Formula	Symmetry	Method	me* [mₑ]
FrNbOBr4	C2	r2SCAN+rVV10	2.90
FrMn(HSO4)(SO4)·2H2O	P1	r2SCAN+U	0.49
NaGe3SbTe5	No. 160	r2SCAN+rVV10	0.48
InSeI	No. 156	r2SCAN+rVV10	0.45
PbHf3O8	No. 3	r²SCAN	1.40
K2NiPd3F12	P1	r2SCAN+U	5.00
Ag2NCl3	No. 12	r2SCAN+rVV10	4.30
Cs2KTl3Br6	C2/m	r2SCAN+rVV10	0.85
C5H4O2	No. 33	r2SCAN+rVV10	2.50
Ni5(SeO3)4Br2	P-1	r2SCAN+U	6.70
Nd3TaO7	No. 20	r²SCAN	1.50
Cs4RbCl5	I4/mmm	r2SCAN+rVV10	0.43
Rb2NiPu3O12	No. 166	r²SCAN	8.40
Ca3SiO4Cl2	P21/c	r²SCAN	0.63
NaErO2	No. 166	r²SCAN	0.42
Sr2HfTiO6	Fm-3m	r²SCAN	0.78